Relaxed structures from a DFT study of AlF adsorbed on Al-terminated D023-ZrAl3(110)

They can include metastable forms and reference structures, such as a clean host or a free molecule. Learned potentials proposed many of the starting structures, and made any amorphous part.

A slab (Al67FZr18), relaxed in rev-vdW-DF2 with the first 48 atoms held:
86
Lattice="12.1265 0 0 -0.2084 12.1247 0 0 0 25" pbc="T T F"
Al 6.063 0 6
Al 0.993 1.01 6
Al 8.05 2.021 6
Al 2.979 3.031 6
Al 10.036 4.042 6
Al 4.966 5.052 6
Al -0.104 6.062 6
Al 6.952 7.073 6
Al 1.882 8.083 6
Al 8.938 9.094 6
Al 3.869 10.104 6
Al 10.925 11.114 6
Al 3.529 0.505 7.417
Zr 10.662 1.439 7.417
Zr 5.437 2.602 7.417
Al 0.444 3.537 7.417
Al 7.502 4.546 7.417
Zr 2.508 5.481 7.417
Zr 9.41 6.644 7.417
Al 4.416 7.579 7.417
Al 11.474 8.588 7.417
Zr 6.481 9.523 7.417
Zr 1.256 10.685 7.417
Al 8.389 11.62 7.417
Al 6.063 0 8.834
Al 0.993 1.01 8.834
Al 8.05 2.021 8.834
Al 2.979 3.031 8.834
Al 10.036 4.042 8.834
Al 4.966 5.052 8.834
Al -0.104 6.062 8.834
Al 6.952 7.073 8.834
Al 1.882 8.083 8.834
Al 8.938 9.094 8.834
Al 3.869 10.104 8.834
Al 10.925 11.114 8.834
Zr 3.451 0.581 10.25
Al 10.584 1.516 10.25
Al 5.515 2.525 10.25
Zr 0.522 3.46 10.25
Zr 7.423 4.623 10.25
Al 2.43 5.558 10.25
Al 9.488 6.567 10.25
Zr 4.495 7.502 10.25
Zr 11.396 8.665 10.25
Al 6.403 9.599 10.25
Al 1.334 10.608 10.25
Zr 8.467 11.543 10.25
Al 6.062 0.002 11.587
Al 8.053 2.026 11.588
Al 10.049 4.046 11.588
Al 12.019 6.051 11.588
Al 1.878 8.081 11.588
Al 3.868 10.107 11.587
Al 1.008 1.022 11.722
Al 2.968 3.017 11.722
Al 4.977 5.065 11.716
Al 6.934 7.058 11.737
Al 8.953 9.111 11.737
Al 10.912 11.102 11.716
Zr 10.655 1.441 13.057
Zr 5.445 2.593 13.056
Zr 2.506 5.487 13.057
Zr 9.433 6.621 13.068
Zr 6.477 9.526 13.066
Zr 1.265 10.677 13.056
Al 7.424 4.596 13.343
Al 11.423 8.664 13.342
Al 3.466 0.566 13.412
Al 0.505 3.477 13.42
Al 4.454 7.528 13.368
Al 8.44 11.583 13.368
Al 6.058 0 14.245
Al 8.04 2.011 14.247
Al 10.031 3.968 14.235
Al -0.033 6.068 14.236
Al 1.89 8.092 14.248
Al 3.868 10.108 14.245
Al 1.004 1.013 14.55
Al 2.976 3.019 14.55
Al 4.984 5.076 14.556
Al 6.879 7.106 14.581
Al 8.903 9.164 14.581
Al 10.901 11.095 14.556
Al 9.537 6.507 15.717
F 9.664 6.392 17.374

A slab (Al67FZr18), relaxed in rev-vdW-DF2 with the first 48 atoms held:
86
Lattice="12.1265 0 0 -0.2084 12.1247 0 0 0 25" pbc="T T F"
Al 6.063 0 6
Al 0.993 1.01 6
Al 8.05 2.021 6
Al 2.979 3.031 6
Al 10.036 4.042 6
Al 4.966 5.052 6
Al -0.104 6.062 6
Al 6.952 7.073 6
Al 1.882 8.083 6
Al 8.938 9.094 6
Al 3.869 10.104 6
Al 10.925 11.114 6
Al 3.529 0.505 7.417
Zr 10.662 1.439 7.417
Zr 5.437 2.602 7.417
Al 0.444 3.537 7.417
Al 7.502 4.546 7.417
Zr 2.508 5.481 7.417
Zr 9.41 6.644 7.417
Al 4.416 7.579 7.417
Al 11.474 8.588 7.417
Zr 6.481 9.523 7.417
Zr 1.256 10.685 7.417
Al 8.389 11.62 7.417
Al 6.063 0 8.834
Al 0.993 1.01 8.834
Al 8.05 2.021 8.834
Al 2.979 3.031 8.834
Al 10.036 4.042 8.834
Al 4.966 5.052 8.834
Al -0.104 6.062 8.834
Al 6.952 7.073 8.834
Al 1.882 8.083 8.834
Al 8.938 9.094 8.834
Al 3.869 10.104 8.834
Al 10.925 11.114 8.834
Zr 3.451 0.581 10.25
Al 10.584 1.516 10.25
Al 5.515 2.525 10.25
Zr 0.522 3.46 10.25
Zr 7.423 4.623 10.25
Al 2.43 5.558 10.25
Al 9.488 6.567 10.25
Zr 4.495 7.502 10.25
Zr 11.396 8.665 10.25
Al 6.403 9.599 10.25
Al 1.334 10.608 10.25
Zr 8.467 11.543 10.25
Al 6.062 0 11.589
Al 8.05 2.022 11.59
Al 10.031 4.048 11.589
Al 12.021 6.049 11.604
Al 1.896 8.085 11.604
Al 3.862 10.109 11.589
Al 1.011 1.01 11.732
Al 2.966 3.013 11.725
Al 4.984 5.066 11.725
Al 6.953 7.055 11.731
Al 8.952 9.105 11.726
Al 10.913 11.101 11.725
Al 11.52 8.544 12.969
Zr 10.659 1.441 13.061
Zr 5.452 2.588 13.052
Zr 2.504 5.485 13.055
Zr 9.444 6.652 13.112
Zr 6.478 9.526 13.06
Zr 1.249 10.651 13.11
Al 3.461 0.555 13.428
Al 0.517 3.461 13.41
Al 7.45 4.613 13.428
Al 4.493 7.507 13.409
Al 8.451 11.559 13.382
Al 6.067 0.003 14.244
Al 8.047 2.016 14.245
Al 10.048 4.023 14.244
Al 3.886 10.091 14.244
Al -0.059 6.024 14.287
Al 1.92 8.039 14.288
Al 2.979 3.017 14.542
Al 4.98 5.052 14.542
Al 0.997 1.036 14.562
Al 6.924 7.068 14.561
Al 8.883 9.119 14.608
Al 10.899 11.164 14.608
Al 11.357 8.69 15.525
F 11.772 8.278 17.098

A slab (Al67FZr18), relaxed in rev-vdW-DF2 with the first 48 atoms held:
86
Lattice="12.1265 0 0 -0.2084 12.1247 0 0 0 25" pbc="T T F"
Al 6.063 0 6
Al 0.993 1.01 6
Al 8.05 2.021 6
Al 2.979 3.031 6
Al 10.036 4.042 6
Al 4.966 5.052 6
Al -0.104 6.062 6
Al 6.952 7.073 6
Al 1.882 8.083 6
Al 8.938 9.094 6
Al 3.869 10.104 6
Al 10.925 11.114 6
Al 3.529 0.505 7.417
Zr 10.662 1.439 7.417
Zr 5.437 2.602 7.417
Al 0.444 3.537 7.417
Al 7.502 4.546 7.417
Zr 2.508 5.481 7.417
Zr 9.41 6.644 7.417
Al 4.416 7.579 7.417
Al 11.474 8.588 7.417
Zr 6.481 9.523 7.417
Zr 1.256 10.685 7.417
Al 8.389 11.62 7.417
Al 6.063 0 8.834
Al 0.993 1.01 8.834
Al 8.05 2.021 8.834
Al 2.979 3.031 8.834
Al 10.036 4.042 8.834
Al 4.966 5.052 8.834
Al -0.104 6.062 8.834
Al 6.952 7.073 8.834
Al 1.882 8.083 8.834
Al 8.938 9.094 8.834
Al 3.869 10.104 8.834
Al 10.925 11.114 8.834
Zr 3.451 0.581 10.25
Al 10.584 1.516 10.25
Al 5.515 2.525 10.25
Zr 0.522 3.46 10.25
Zr 7.423 4.623 10.25
Al 2.43 5.558 10.25
Al 9.488 6.567 10.25
Zr 4.495 7.502 10.25
Zr 11.396 8.665 10.25
Al 6.403 9.599 10.25
Al 1.334 10.608 10.25
Zr 8.467 11.543 10.25
Al 8.051 2.034 11.605
Al 10.042 4.035 11.588
Al -0.105 6.061 11.589
Al 1.883 8.083 11.589
Al 3.874 10.099 11.589
Al 5.841 12.123 11.603
Al 0.992 1.028 11.731
Al 2.962 3.017 11.725
Al 4.98 5.071 11.725
Al 6.935 7.074 11.731
Al 8.95 9.107 11.724
Al 10.911 11.102 11.727
Al 8.344 11.666 12.97
Zr 10.629 1.431 13.112
Zr 5.443 2.598 13.055
Zr 2.494 5.496 13.052
Zr 9.414 6.642 13.06
Zr 6.488 9.557 13.11
Zr 1.258 10.682 13.061
Al 3.453 0.577 13.409
Al 0.496 3.47 13.428
Al 7.429 4.623 13.409
Al 4.483 7.529 13.427
Al 11.412 8.649 13.382
Al 10.024 4.06 14.244
Al -0.101 6.067 14.245
Al 1.878 8.082 14.245
Al 3.851 10.117 14.244
Al 6.027 0.045 14.287
Al 8.006 2.061 14.289
Al 2.967 3.031 14.542
Al 4.966 5.066 14.542
Al 1.023 1.016 14.562
Al 6.947 7.048 14.561
Al 8.964 9.044 14.604
Al 10.981 11.09 14.611
Al 8.509 11.522 15.527
F 8.079 11.921 17.099

A slab (Al67FZr18), relaxed in rev-vdW-DF2 with the first 48 atoms held:
86
Lattice="12.1265 0 0 -0.2084 12.1247 0 0 0 25" pbc="T T F"
Al 6.063 0 6
Al 0.993 1.01 6
Al 8.05 2.021 6
Al 2.979 3.031 6
Al 10.036 4.042 6
Al 4.966 5.052 6
Al -0.104 6.062 6
Al 6.952 7.073 6
Al 1.882 8.083 6
Al 8.938 9.094 6
Al 3.869 10.104 6
Al 10.925 11.114 6
Al 3.529 0.505 7.417
Zr 10.662 1.439 7.417
Zr 5.437 2.602 7.417
Al 0.444 3.537 7.417
Al 7.502 4.546 7.417
Zr 2.508 5.481 7.417
Zr 9.41 6.644 7.417
Al 4.416 7.579 7.417
Al 11.474 8.588 7.417
Zr 6.481 9.523 7.417
Zr 1.256 10.685 7.417
Al 8.389 11.62 7.417
Al 6.063 0 8.834
Al 0.993 1.01 8.834
Al 8.05 2.021 8.834
Al 2.979 3.031 8.834
Al 10.036 4.042 8.834
Al 4.966 5.052 8.834
Al -0.104 6.062 8.834
Al 6.952 7.073 8.834
Al 1.882 8.083 8.834
Al 8.938 9.094 8.834
Al 3.869 10.104 8.834
Al 10.925 11.114 8.834
Zr 3.451 0.581 10.25
Al 10.584 1.516 10.25
Al 5.515 2.525 10.25
Zr 0.522 3.46 10.25
Zr 7.423 4.623 10.25
Al 2.43 5.558 10.25
Al 9.488 6.567 10.25
Zr 4.495 7.502 10.25
Zr 11.396 8.665 10.25
Al 6.403 9.599 10.25
Al 1.334 10.608 10.25
Zr 8.467 11.543 10.25
Al 6.081 0.002 11.582
Al 8.046 2.028 11.583
Al 10.035 4.042 11.587
Al -0.103 6.062 11.589
Al 1.871 8.086 11.591
Al 3.867 10.078 11.621
Al 1.009 1.022 11.721
Al 2.974 3.016 11.724
Al 4.983 5.055 11.734
Al 6.933 7.06 11.729
Al 8.952 9.109 11.726
Al 10.926 11.1 11.722
Al 3.617 0.424 12.952
Zr 9.423 6.631 13.049
Zr 10.656 1.446 13.054
Zr 5.439 2.575 13.101
Zr 2.506 5.481 13.072
Zr 6.464 9.539 13.068
Zr 1.284 10.694 13.09
Al 0.518 3.465 13.413
Al 7.434 4.605 13.428
Al 4.478 7.52 13.437
Al 11.419 8.652 13.415
Al 8.472 11.55 13.392
Al 8.075 2.019 14.236
Al 10.042 4.05 14.241
Al 12.019 6.061 14.244
Al 1.888 8.082 14.242
Al 5.942 12.104 14.248
Al 3.904 10.076 14.415
Al 6.95 7.066 14.544
Al 8.943 9.094 14.538
Al 10.889 11.1 14.549
Al 0.874 1.007 14.62
Al 2.988 3.049 14.619
Al 4.971 5.084 14.563
Al 3.279 0.493 15.46
F 3.576 11.023 16.171

A slab (Al67FZr18), relaxed in rev-vdW-DF2 with the first 48 atoms held:
86
Lattice="12.1265 0 0 -0.2084 12.1247 0 0 0 25" pbc="T T F"
Al 6.063 0 6
Al 0.993 1.01 6
Al 8.05 2.021 6
Al 2.979 3.031 6
Al 10.036 4.042 6
Al 4.966 5.052 6
Al -0.104 6.062 6
Al 6.952 7.073 6
Al 1.882 8.083 6
Al 8.938 9.094 6
Al 3.869 10.104 6
Al 10.925 11.114 6
Al 3.529 0.505 7.417
Zr 10.662 1.439 7.417
Zr 5.437 2.602 7.417
Al 0.444 3.537 7.417
Al 7.502 4.546 7.417
Zr 2.508 5.481 7.417
Zr 9.41 6.644 7.417
Al 4.416 7.579 7.417
Al 11.474 8.588 7.417
Zr 6.481 9.523 7.417
Zr 1.256 10.685 7.417
Al 8.389 11.62 7.417
Al 6.063 0 8.834
Al 0.993 1.01 8.834
Al 8.05 2.021 8.834
Al 2.979 3.031 8.834
Al 10.036 4.042 8.834
Al 4.966 5.052 8.834
Al -0.104 6.062 8.834
Al 6.952 7.073 8.834
Al 1.882 8.083 8.834
Al 8.938 9.094 8.834
Al 3.869 10.104 8.834
Al 10.925 11.114 8.834
Zr 3.451 0.581 10.25
Al 10.584 1.516 10.25
Al 5.515 2.525 10.25
Zr 0.522 3.46 10.25
Zr 7.423 4.623 10.25
Al 2.43 5.558 10.25
Al 9.488 6.567 10.25
Zr 4.495 7.502 10.25
Zr 11.396 8.665 10.25
Al 6.403 9.599 10.25
Al 1.334 10.608 10.25
Zr 8.467 11.543 10.25
Al 6.06 0.003 11.584
Al 8.048 2.025 11.576
Al 10.041 4.042 11.603
Al -0.101 6.054 11.571
Al 1.878 8.082 11.589
Al 3.869 10.106 11.589
Al 1.005 1.025 11.724
Al 2.966 3.013 11.726
Al 4.968 5.059 11.7
Al 8.942 9.106 11.714
Al 10.909 11.101 11.72
Al 6.931 7.046 11.767
Zr 9.451 6.626 13.032
Zr 10.643 1.451 13.06
Zr 5.445 2.595 13.054
Zr 2.499 5.486 13.056
Zr 6.48 9.522 13.073
Zr 1.268 10.68 13.052
Al 7.456 4.593 13.278
Al 4.427 7.529 13.318
Al 3.463 0.57 13.414
Al 0.503 3.482 13.432
Al 11.413 8.668 13.382
Al 8.448 11.563 13.39
Al 8.038 1.976 14.224
Al -0.093 6.084 14.205
Al 1.875 8.089 14.245
Al 5.847 12.116 14.236
Al 10.065 3.95 14.348
Al 3.861 10.109 14.251
Al 1 1.019 14.545
Al 4.987 5.057 14.527
Al 8.914 9.111 14.539
Al 10.913 11.11 14.54
Al 2.974 3.022 14.552
Al 6.712 7.238 14.785
Al 8.737 5.935 15.604
F 9.475 4.449 16.27
